Calculated properties

amorphous 4:1:1 indium-gallium-zinc oxide, O atom (bonded to 3 In and 1 Zn; 3.34 Å from the defect) at interstitial H (charge +1; as a hydroxyl; nearest metals In at 2.4 Å, In at 2.6 Å, In at 2.7 Å, Ga at 2.8 Å and Ga at 2.8 Å) by HSE06 on r2SCAN geometries (remark: such values missed their lab check; a learned potential made the glass; includes a lasting rearrangement of the glass) => ¹⁷O NMR quadrupolar coupling parameter C_Q 1.37 MHz
In-Ga-O in the amorphous phase (In:Ga at. ratio 2:1), O atom (bonded to 3 In and 1 Ga; 2.91 Å from the defect) at interstitial H (charge -1; as a hydroxyl; nearest metals Ga at 2.4 Å, In at 2.6 Å, Ga at 2.8 Å, In at 3.0 Å and In at 3.1 Å) by LAK on r2SCAN geometries (remark: such values missed their lab check; a learned potential made the glass; metals trap two of the electrons, and in HSE06 such forms are almost never as stable as charge +1) => ¹⁷O NMR quadrupolar coupling parameter C_Q 3.63 MHz
amorphous In-Ga-Zn oxide (In:Ga:Zn = 10:1:1), O atom (of a hydroxyl; neighbours Zn at 1.93 Å (which has 5 O), In at 2.08 Å (6 O); H at 0.996 Å; 1.0 Å from the defect) at interstitial H (charge +1; as a hydroxyl; nearest metals In at 2.6 Å, In at 2.6 Å, Zn at 2.7 Å, In at 2.8 Å and In at 3.3 Å) by LAK on r2SCAN geometries (remark: such values missed their lab check; a learned potential made the glass; the sign means little, as η is near 1) => ¹⁷O NMR quadrupolar coupling parameter C_Q -4.07 MHz, quadrupole asymmetry parameter η 0.89
amorphous 2:3:1 indium-gallium-zinc oxide, O atom (bonded to 1 In and 2 Ga; 2.74 Å from the defect) at an O vacancy holding two H (charge 0; as two H on metals; the missing O was bonded to 1 In and 2 Ga; nearest metals Ga at 1.8 Å, In at 2.2 Å, Ga at 2.4 Å, Ga at 3.4 Å and Ga at 3.8 Å) by HSE06 on r2SCAN geometries (remark: such values missed their lab check; a learned potential made the glass; the sign means little, as η is near 1) => ¹⁷O NMR quadrupolar coupling parameter C_Q 4.61 MHz
amorphous 1:1:2 indium-gallium-zinc oxide, O atom (bonded to 1 In, 1 Ga and 1 Zn; 2.82 Å from the defect) at an O vacancy with one H 4.8 Å away (charge -1; as H on metal; the missing O was bonded to 1 In and 2 Zn; the metals nearest to the vacant site are In at 1.4 Å, Zn at 2.0 Å, Zn at 2.5 Å, Zn at 3.1 Å and Zn at 3.3 Å) by r2SCAN (remark: such values missed their lab check; a learned potential made the glass; metals trap two of the electrons, and in HSE06 such forms are almost never as stable as charge +1) => ¹⁷O NMR quadrupolar coupling parameter C_Q -4.67 MHz, quadrupole asymmetry parameter η 0.89
amorphous 5:1:6 indium-gallium-zinc oxide, O atom (bonded to 2 In and 2 Zn; 2.35 Å from the defect) at interstitial H (charge +1; as a hydroxyl; nearest metals In at 2.5 Å, In at 2.6 Å, In at 2.7 Å, Ga at 2.7 Å and Zn at 3.0 Å) by LAK on r2SCAN geometries (remark: such values missed their lab check; a learned potential made the glass) => ¹⁷O NMR quadrupolar coupling parameter C_Q 3.12 MHz
In-Zn-O in the amorphous phase (In:Zn at. ratio 5:1), O atom (bonded to 3 In; to 4 In without the defect; 3.89 Å from the defect) at interstitial H (charge +1; as a hydroxyl; nearest metals Zn at 2.4 Å, In at 2.6 Å, In at 2.7 Å, In at 2.8 Å and Zn at 2.8 Å) by HSE06 on r2SCAN geometries (remark: such values missed their lab check; a learned potential made the glass) => ¹⁷O NMR quadrupolar coupling parameter C_Q 3.61 MHz
In-Zn-O in the amorphous phase (In:Zn at. ratio 1:2), O atom (bonded to 4 Zn at 1.93 to 2.03 Å), quenched structure 6, no defects by r2SCAN with semicore states (remark: such values missed their lab check; a learned potential made the glass; the sign means little, as η is near 1) => ¹⁷O NMR quadrupolar coupling parameter C_Q 1.73 MHz
amorphous 1:4:1 indium-gallium-zinc oxide, O atom (bonded to 2 In and 2 Ga; 3.86 Å from the defect) at interstitial H (charge -1; as H on metal; nearest metals In at 1.8 Å, Ga at 2.2 Å, Ga at 2.5 Å, Ga at 2.7 Å and In at 2.8 Å) by HSE06 on r2SCAN geometries (remark: such values missed their lab check; a learned potential made the glass; usually not the lowest form at this charge; includes a lasting rearrangement of the glass) => ¹⁷O NMR quadrupolar coupling parameter C_Q 4.49 MHz
amorphous 3:2:1 indium-gallium-zinc oxide, O atom (bonded to 3 In and 1 Zn; 2.68 Å from the defect) at an O vacancy (charge 0; the missing O was bonded to 2 In and 1 Ga; nearest metals In at 1.7 Å, In at 1.9 Å, Ga at 2.6 Å, Ga at 3.1 Å and Ga at 3.4 Å) by HSE06 on r2SCAN geometries (remark: such values missed their lab check; a learned potential made the glass) => ¹⁷O NMR quadrupolar coupling parameter C_Q -2.26 MHz
Ga-Zn-O in the amorphous phase (Ga:Zn at. ratio 1:5), O atom (bonded to 4 Zn; 2.94 Å from the defect) at an O vacancy holding one H (charge +1; as H on metal; the missing O was bonded to 1 Ga and 3 Zn; nearest metals Zn at 1.7 Å, Zn at 2.1 Å, Zn at 2.2 Å, Ga at 3.0 Å and Zn at 3.4 Å) by HSE06 on r2SCAN geometries (remark: such values missed their lab check; a learned potential made the glass) => ¹⁷O NMR quadrupolar coupling parameter C_Q -0.73 MHz
amorphous 2:1:2 indium-gallium-zinc oxide, O atom (bonded to 1 In, 1 Ga and 2 Zn at 1.88 to 2.23 Å), quenched structure 5, no defects by LAK on r2SCAN geometries (remark: such values missed their lab check; a learned potential made the glass) => ¹⁷O NMR quadrupolar coupling parameter C_Q -2.22 MHz
amorphous form of Ga₂O₃, O atom (bonded to 3 Ga; 2.38 Å from the defect) at interstitial H (charge -1; as H on metal; nearest metals Ga at 1.5 Å, Ga at 2.2 Å, Ga at 2.7 Å, Ga at 2.8 Å and Ga at 2.9 Å) by r2SCAN (remark: such values missed their lab check; a learned potential made the glass; usually not the lowest form at this charge) => ¹⁷O NMR quadrupolar coupling parameter C_Q 6.33 MHz, quadrupole asymmetry parameter η 0.61
Ga-Zn-O in the amorphous phase (Ga:Zn at. ratio 5:1), O atom (bonded to 2 Ga and 1 Zn; 3.36 Å from the defect) at interstitial H (charge -1; as a hydroxyl; nearest metals Ga at 2.5 Å, Zn at 2.5 Å, Ga at 2.6 Å, Ga at 2.7 Å and Ga at 2.9 Å) by r2SCAN (remark: such values missed their lab check; a learned potential made the glass; metals trap two of the electrons) => ¹⁷O NMR quadrupolar coupling parameter C_Q 4.60 MHz, quadrupole asymmetry parameter η 0.25
In-Ga-O in the amorphous phase (In:Ga at. ratio 1:2), O atom (bonded to 2 In and 1 Ga at 1.99 to 2.14 Å), quenched structure 3, no defects by LAK on r2SCAN geometries (remark: such values missed their lab check; a learned potential made the glass) => ¹⁷O NMR quadrupolar coupling parameter C_Q 5.75 MHz
In-Zn-O in the amorphous phase (In:Zn at. ratio 2:1), O atom (bonded to 4 In; 3.98 Å from the defect) at two interstitial H from a split H2 (charge 0; as one H on metal and a hydroxyl; the metals nearest to either H are Zn at 1.8 Å, In at 2.0 Å, Zn at 2.5 Å, In at 2.6 Å and In at 2.6 Å) by HSE06 on r2SCAN geometries (remark: such values missed their lab check; a learned potential made the glass) => ¹⁷O NMR quadrupolar coupling parameter C_Q -2.25 MHz
amorphous 2:1:3 indium-gallium-zinc oxide, O atom (bonded to 2 In, 1 Ga and 1 Zn at 1.85 to 2.50 Å), quenched structure 4, no defects by LAK on r2SCAN geometries (remark: such values missed their lab check; a learned potential made the glass; the sign means little, as η is near 1) => ¹⁷O NMR quadrupolar coupling parameter C_Q -3.66 MHz
amorphous 3:1:1 indium-gallium-zinc oxide, O atom (bonded to 3 In and 1 Zn; 3.09 Å from the defect) at an O vacancy with one H 2.9 Å away (charge -1; as H on metal; the missing O was bonded to 2 In, 1 Ga and 1 Zn; the metals nearest to the vacant site are Ga at 1.4 Å, In at 2.0 Å, In at 2.2 Å, Zn at 2.4 Å and Ga at 3.2 Å) by HSE06 on r2SCAN geometries (remark: such values missed their lab check; a learned potential made the glass; the structure isn't a minimum in HSE06; it may ionize in a larger cell; metals trap two of the electrons, and in HSE06 such forms are almost never as stable as charge +1) => ¹⁷O NMR quadrupolar coupling parameter C_Q -2.40 MHz
Ga-Zn-O in the amorphous phase (Ga:Zn at. ratio 1:1), O atom (bonded to 2 Ga and 2 Zn; 2.67 Å from the defect) at interstitial H (charge -1; as H on metal; nearest metals Zn at 1.6 Å, Zn at 1.8 Å, Ga at 2.8 Å, Zn at 2.9 Å and Zn at 2.9 Å) by r2SCAN (remark: such values missed their lab check; a learned potential made the glass; usually not the lowest form at this charge) => ¹⁷O NMR quadrupolar coupling parameter C_Q 3.27 MHz, quadrupole asymmetry parameter η 0.66
In-Zn-O in the amorphous phase (In:Zn at. ratio 1:3), O atom (bonded to 4 Zn; 3.39 Å from the defect) at an O vacancy holding one H (charge -1; as H on metal; the missing O was bonded to 2 In and 2 Zn; nearest metals Zn at 2.1 Å, In at 2.2 Å, In at 2.3 Å, Zn at 2.8 Å and Zn at 3.0 Å) by HSE06 on r2SCAN geometries (remark: such values missed their lab check; a learned potential made the glass; it may ionize in a larger cell; metals trap two of the electrons, and in HSE06 such forms are almost never as stable as charge +1) => ¹⁷O NMR quadrupolar coupling parameter C_Q 2.47 MHz
amorphous In2O3, O atom (bonded to 3 In; 3.54 Å from the defect) at interstitial H (charge +1; as a hydroxyl; nearest metals In at 2.7 Å, In at 2.7 Å, In at 2.7 Å, In at 3.2 Å and In at 3.8 Å) by LAK on r2SCAN geometries (remark: such values missed their lab check; a learned potential made the glass; the structure isn't a minimum in HSE06) => ¹⁷O NMR quadrupolar coupling parameter C_Q 5.31 MHz
In-Ga-O in the amorphous phase (In:Ga at. ratio 1:5), O atom (bonded to 1 In and 2 Ga; 2.62 Å from the defect) at interstitial H (charge +1; as a hydroxyl; nearest metals Ga at 2.4 Å, Ga at 2.5 Å, In at 2.5 Å, Ga at 2.7 Å and Ga at 3.3 Å) by r2SCAN (remark: such values missed their lab check; a learned potential made the glass) => ¹⁷O NMR quadrupolar coupling parameter C_Q -3.86 MHz, quadrupole asymmetry parameter η 0.70
amorphous In-Ga-Zn oxide (In:Ga:Zn = 1:1:4), O atom (bonded to 1 In and 3 Zn; 3.57 Å from the defect) at interstitial H (charge +1; as a hydroxyl; nearest metals Zn at 2.3 Å, Ga at 2.6 Å, Ga at 2.7 Å, In at 2.9 Å and Zn at 2.9 Å) by LAK on r2SCAN geometries (remark: such values missed their lab check; a learned potential made the glass; the sign means little, as η is near 1) => ¹⁷O NMR quadrupolar coupling parameter C_Q -2.64 MHz
In-Zn-O in the amorphous phase (In:Zn at. ratio 1:5), O atom (bonded to 2 In and 2 Zn; 2.95 Å from the defect) at an O vacancy holding one H (charge +1; as H on metal; the missing O was bonded to 2 In and 2 Zn; nearest metals Zn at 2.0 Å, Zn at 2.0 Å, In at 2.2 Å, In at 2.9 Å and Zn at 3.2 Å) by r2SCAN (remark: such values missed their lab check; a learned potential made the glass; the sign means little, as η is near 1) => ¹⁷O NMR quadrupolar coupling parameter C_Q -2.48 MHz, quadrupole asymmetry parameter η 0.94